Formula & Space group & System & Theory & Theoretical lowest direct bandgap [eV] \\
\hline
HfAl$_{2}$BaO$_{6}$ & P4/mmm & - & r²SCAN & 2.903 \\
half-Heusler SnPtTi & - & +3% (001) biaxial strain, out-of-plane dimension fixed & GW (G₀W₀@PBE) & 1.593 \\